HSE06 on r2SCAN geometries run on reduced-density amorphous InGaZnO4 (ρ = 4.75 g cm⁻³), O atom (bonded to 1 In, 1 Ga and 1 Zn; 2.70 Å from the defect) at an O vacancy holding one H (charge +1; as H on metal; the missing O was bonded to 1 In, 1 Ga and 1 Zn; nearest metals In at 2.0 Å, Zn at 2.0 Å, Ga at 3.4 Å, In at 3.6 Å and Zn at 4.1 Å) (remark: such values missed their lab check; a learned potential made the glass) finished: quadrupole coupling C_Q of ¹⁷O = 5.30 MHz
RPBE run on clean RuO2(110) with adsorbed NH3, coverage 0.85 per nm², intact (remark: the same calculation in r2SCAN+rVV10 missed its lab check; the slab's magnetism is unchecked) finished: adsorption energy (negative if bound) = -1.22 eV
r2SCAN + transition-state theory run on amorphous In2O3 containing an H_i defect, 180-atom sample no. 5 (remark: a learned potential made the glass; the activation energy is too high, to judge by measurements) finished: log10 of the defect's diffusivity in cm²/s (charge +1, at 100 °C) = -18.0, log10 of the defect's diffusivity in cm²/s (charge +1, at 200 °C) = -14.4, log10 of the defect's diffusivity in cm²/s (charge +1, at 300 °C) = -12.1, log10 of the defect's diffusivity in cm²/s (charge +1, at 400 °C) = -10.5
LAK on r2SCAN geometries run on glassy Ga2O3, O atom (neighbours Ga at 1.83 Å (which has 4 O), Ga at 1.92 Å (3 O), Ga at 1.92 Å (5 O); 3.17 Å from the defect) at an O vacancy (charge +1; the missing O was bonded to 2 Ga; nearest metals Ga at 1.9 Å, Ga at 2.9 Å, Ga at 3.1 Å, Ga at 3.4 Å and Ga at 3.5 Å) (remark: a learned potential made the glass; this form is never the stable one in HSE06) finished: net s spin on the atom (in its PAW sphere) = 0.009 electrons, net p spin on the atom (in its PAW sphere) = 0.063 electrons
ωB97X-D3(BJ) run on gaseous AlH2Cp finished: dipole moment = 1.88 D
PBEsol run on H-terminated Si0.5Ge0.5(100)-(2×1) (one H per dimer atom), band of the Ge-H stretch of GeH bonded to two Ge and Si (one mode per cell) at the reacting site before the step Si-H* + Hf(NMe2)4 → Si-Hf(NMe2)3* + HNMe2, 1.2 nm² cell (remark: one random arrangement of the alloy) finished: mean length of the stretching bonds = 1.548 Å
PBE0-D3(BJ)//ωB97X-D3(BJ) run on dissociative electron attachment to gas-phase YI2 yielding I⁻ and YI (remark: not checked against measurements) finished: thermochemical threshold energy at 0 K = 0.82 eV
rev-vdW-DF2 run on SiClI2 adsorbed on Si-terminated C54-TiSi2(111) finished: net Bader charge on the adsorbate = -0.48 e, work function change on adsorption (one adsorbate per 1.36 nm²) = 0.46 eV, highest harmonic wavenumber of the adsorbate = 443 cm-1
harmonic transition-state theory on RPBE//rev-vdW-DF2 run on the reaction SiH2Cl2* → SiHCl2* + H* on Si-terminated TiSi(210) (axes b < c < a) (remark: it probably has a faster way to split) finished: log10 of the forward rate constant in s⁻¹ (200 °C) = 13.0, log10 of the forward rate constant in s⁻¹ (300 °C) = 13.0, log10 of the forward rate constant in s⁻¹ (400 °C) = 13.0, log10 of the backward rate constant in s⁻¹ (300 °C, per site at unit coverages) = 11.5, log10 of the reaction probability per collision from the gas (300 °C) = -1.0
r2SCAN ΔSCF on r2SCAN+rVV10 geometries run on unpassivated silicon (100) in the p(2×2) tilted-dimer structure, surface Si atom (bonded to 3 Si, and to Si of the adsorbate; 0.3 Å below the adsorbate-free surface's top heavy atom) beside reacted SiMeCl3 (split into CH3Cl2Si (on Si) and Cl (on Si)), coverage 0.85 per nm² (remark: its lab check passed, but had no case like this; other products may be lower) finished: core-level Si 2p3/2 binding energy (from the vacuum level of the adsorbate-free surface, calibrated to one measured line) = 104.41 eV, core-level Si 2p3/2 binding-energy shift (relative to the substrate's own line) = 0.16 eV, initial-state part of the Si 2p3/2 shift (relative to the substrate's own line) = 0.06 eV, final-state (screening) part of the Si 2p3/2 shift (relative to the substrate's own line) = 0.10 eV
optB88-vdW//r2SCAN+rVV10 run on bare TiN(100), reaction [C5H4N]* + Ru(tmm)(CO)3 → [C5H4N]Ru(tmm)(CO)2* + CO (Ru(tmm)(CO)3 = tricarbonyl(trimethylenemethane)ruthenium) at a full inhibitor layer of pyridine (bound by pyridine → C5H4N* + ½ H2; 4.5 per nm²), 1.78 nm² cell (remark: not checked against measurements; from a constrained structure, not a true saddle) finished: transition-state energy (relative to the separated reactants) = 6.30 eV
PBEsol run on O_i in the Ru(0001)/a-SiO2/Ru(0001) stack with 1.1 excess O per nm², 1.2 Å from the electrode's outer plane at interface 1, 10.5×10¹³ per cm² (remark: one site in one model; only its sign was checked against measurements) finished: shift of the electron barrier (positive if the effective work function rises) = 0.01 eV
transition-state theory on optB88-vdW//r2SCAN+rVV10 run on amorphous SiO2 with 4.1 OH per 100 Å² of surface, (1,3-cyclohexadiene)(p-cymene)ruthenium adsorbed on a full inhibitor layer of acetic acid (bound by AcOH + OH* → C2H3O2* + H2O; 3.4 per nm²), 1.45 nm² cell (remark: not checked against measurements; one patch of a glass that a learned potential made; the slab has a lower form; with estimated vibrations) finished: Arrhenius activation energy of molecular desorption (250 °C) = 1.05 eV, log10 of the rate constant of molecular desorption in s⁻¹ (150 °C) = 6.4, log10 of the rate constant of molecular desorption in s⁻¹ (250 °C) = 8.9, log10 of the rate constant of molecular desorption in s⁻¹ (350 °C) = 10.5
scalar-relativistic ωB97M-V run on single gas-phase pair of neutral Se and Hf atoms, lowest electronic state found, classical scattering by the repulsive part of the potential, by centre-of-mass energy (remark: not checked against measurements) finished: momentum-transfer cross section (at 100 eV) = 4.80 Å², momentum-transfer cross section (at 300 eV) = 3.05 Å², momentum-transfer cross section (at 1000 eV) = 1.71 Å², momentum-transfer cross section (at 3000 eV) = 0.955 Å²
scalar-relativistic CCSD(T) run on single gas-phase pair of neutral Ru and Sn atoms, lowest electronic state found, classical scattering by the repulsive part of the potential, by centre-of-mass energy (remark: not checked against measurements) finished: momentum-transfer cross section (at 100 eV) = 5.28 Å²
ωB97M-V/SMD//B3LYP-D4 with no outer waters run on aqueous [Mg(C2O4)(H2O)4], octahedral, singlet, ligand bound by 2 carboxyl O; ligand, in any protonation state: oxalate finished: HOMO energy = -9.579 eV, LUMO energy (may be a diffuse state) = 0.501 eV, continuum solvation energy = -379.3 kJ/mol, dipole moment = 29.95 D
RPBE//rev-vdW-DF2 run on the reaction Ir(EtCp)(chd)* → Ir(cyclo[C(CHCH3)CHCHCHCH])(chd)* + H* on Ir(111), chd: 1,3-cyclohexadiene (remark: this method puts whole depositions too far uphill) finished: reaction energy (each species adsorbed separately) = -1.42 eV
ωB97M-V//r2SCAN+rVV10 run on (100) crystal face of the δ form of ZnCl2, reaction Zn* + 2 Cl* + 2 PMe3(g) → Zn vacancy + ZnCl2(PMe3)2(g) at a top Zn atom (originally bonded to 4 Cl), 1.82 nm² cell (remark: not checked against measurements) finished: overall reaction energy per atom removed = 0.51 eV
ωB97M-V//ωB97X-D3(BJ) run on gaseous Sb(OEt)2, name: diethoxoantimony finished: change in the cation's energy on relaxing from the neutral's geometry = -0.62 eV, change in the anion's energy on relaxing from the neutral's geometry = -0.32 eV
ωB97M-V//ωB97X-D3(BJ) run on gas-phase dissociative electron attachment e⁻ + GeCpCl3 → GeCpCl2 + Cl⁻ (remark: not checked against measurements) finished: thermochemical threshold energy at 0 K = 0.36 eV
r2SCAN run on amorphous InZnO_x (In/Zn = 1/1), In atom (with a share of the trapped electrons; neighbours O at 2.13, 2.18, 2.21, 2.22 and 2.62 Å; nearest metal In at 2.93 Å; 2.56 Å from the defect) at interstitial H (charge -1; as a hydroxyl; nearest metals Zn at 2.5 Å, In at 2.6 Å, In at 2.7 Å, Zn at 2.8 Å and In at 2.8 Å) (remark: a learned potential made the glass; it may ionize in a larger cell; metals trap two of the electrons, and in HSE06 such forms are almost never as stable as charge +1; includes a lasting rearrangement of the glass) finished: gain of s electrons in the atom's sphere (relative to the same atom without the defect) = 0.06
RPBE//rev-vdW-DF2 run on reaction CH3CH* + O* → CH2CH* + OH* on the Mo(321) surface finished: activation barrier from the separately adsorbed reactants = 1.15 eV
r2SCAN+rVV10 run on SiMe4 adsorbed on bare monoclinic ZrO2(-111), coverage 0.75 per nm², intact finished: deformation energy of the surface = 0.07 eV, deformation energy of the adsorbate = 0.06 eV, interaction energy of the deformed adsorbate and surface = -0.80 eV, nonlocal dispersion term of the adsorption energy = -0.38 eV
r2SCAN+rVV10 run on freestanding (111)-oriented Hf0.5Zr0.5O2 thin film 5 cation layers thick, cut from the ferroelectric orthorhombic Pca2_1 phase, polar axis c, Hf and Zr in alternate planes, with 1 × (F⁻ added on the positive face and O replaced by F on the negative face) per 45 Å² cell (remark: not checked against measurements) finished: surface stress along the cell's 7.14 Å edge (positive if tensile) = 4.58 N/m, surface stress perpendicular to the cell's 7.14 Å edge (positive if tensile) = 3.17 N/m, magnitude of the shear surface stress along the cell's 7.14 Å edge = 0.17 N/m
B3LYP-D4/C-PCM with no outer waters run on CeF5(H2O)2⁻ (aq), pentagonal bipyramidal, singlet finished: shortest bond length from Ce to F = 2.151 Å, longest bond length from Ce to F = 2.174 Å, bond length from Ce to water = 2.613 Å
PBE0-D3(BJ) run on gas-phase reaction Sc(iPrCp)3 → Sc(iPrCp)2 + iPrCp (remark: not checked against measurements) finished: bond dissociation enthalpy at 298 K = 287.3 kJ/mol, reaction entropy at 298 K and 1 bar = 243 J/(mol K)
ωB97X-D3(BJ) run on gaseous Ti(NCO)4, name: tetrakis(isocyanato)titanium finished: Hirshfeld charge on the Ti atom = 0.75 e, Hirshfeld charge on each isocyanato ligand = -0.19 e
transition-state theory on CCSD(T)//PBE0-D3(BJ) with Lindemann falloff run on the gas-phase reaction Al(C2H5)2(EtCp) → AlH(C2H5)(EtCp) + C2H4 (remark: the same calculation in ωB97M-V missed its lab check on main-group rates) finished: log10 of the rate constant in s⁻¹ (300 °C, in 100 Pa of N2) = -2.1
RPBE on rescaled r2SCAN geometries run on TiAl (P4/mmm), free-standing 1.02 nm thick (001) film, indices of the four-atom cell, 5 atomic layers, both faces Al-terminated finished: density of states at the Fermi level = 1.02 states/(eV atom)
LAK + Boltzmann transport with a constant relaxation time run on Ta2B (I4/mcm), r2SCAN structure (remark: the same calculation in r2SCAN missed its lab check on Hall coefficients for a constant mean free path; the lattice has imaginary phonons at 295 K in one or more functionals; so anisotropic that a polycrystal's value can lie far from the mean) finished: ordinary weak-field Hall coefficient at 295 K (negative if electron-like) (field along a) = -1.03 ×10⁻¹⁰ m³/C, ordinary weak-field Hall coefficient at 295 K (negative if electron-like) (field along c) = 1.79 ×10⁻¹⁰ m³/C, ordinary weak-field Hall coefficient at 295 K (negative if electron-like) (averaged over directions) = -0.092 ×10⁻¹⁰ m³/C
RPBE//rev-vdW-DF2 run on reaction CHCHCHC(CH)CHC* + O* → CCHCHC(CH)CHC* + OH* on the Ru(0001) surface finished: activation barrier from the separately adsorbed reactants = 1.55 eV
PBE0-D3(BJ)//ωB97X-D3(BJ) run on Cl⁻ + TaCl4·py channel in gas-phase DEA to the pyridine adduct TaCl5·py, py: pyridine (remark: not checked against measurements) finished: thermochemical threshold energy at 0 K = 0.21 eV